DFT results

GGA-PBEsol run on TaRh2Al, (110)-oriented film, thickness of about 10 Å, with substitution of the outermost Al by In finished: workfunction = 4.6 eV
HSE run on Rh3Co in P6_3/mmc, neutral V_{Rh}, 24-atom supercell finished: DOS within ~0.4 eV of E_F = 0.636 states/eV per atom, spin polarization around the Fermi energy = -22.94 %, maximum spin magnetic moment on a single atom = 2.531 μB
PET-OMat-S (machine-learned potential) run on Y6AuAg5 in P2/m (remark: without LO-TO splitting) finished: maximum zone-center phonon frequency (no LO-TO splitting) = 148 cm^-1
PET-OMAD-S (machine-learned potential) run on Ca2ZrPbO6 in R3, neutral Pb interstitial, 40-atom cell, from the pure elements finished: E_form = 3.6 eV
PET-OMat-S (machine-learned potential) run on LaIr2Al2(100) surface in P4/nmm, 12.8 Å thick finished: surface energy γ = 1.4 J/m^2
r²SCAN run on AgBr3(11-20) surface in R-3m, 12.5 Å thick finished: surface energy γ = 0.1 J/m^2
BEEF-vdW run on FeNiZn2 in P4mm finished: DOS within ~0.4 eV of E_F = 0.539 states/eV per atom, spin polarization around the Fermi energy = -21.12 %, maximum spin magnetic moment on a single atom = 2.398 μB
r2SCAN+D3(BJ) run on ordered Sc0.125In0.75Ga0.125N in Pm, neutral V_{In} (site 5 of 6), 32-atom supercell finished: total spin magnetic moment of the cell = 3 μB, maximum spin magnetic moment on a single atom = 0.728 μB